Ge1 O3 Sn1 (Pm-3m, cubic) | LDA | calculated lowest direct bandgap: 2.412 eV
B12PbSn (P4/mmm), at 12 GPa | LDA | calculated energy band gap: 0.8 eV
Ta6CN2 (P312) | PET-OMAD-S (machine-learned potential) (remark: without LO-TO splitting) | highest-frequency Γ mode without LO–TO splitting: 691 cm^-1
ordered Ge0.75Sn0.25 (P3m1, trigonal) | GGA-PBE | calculated energy band gap: 0.0 eV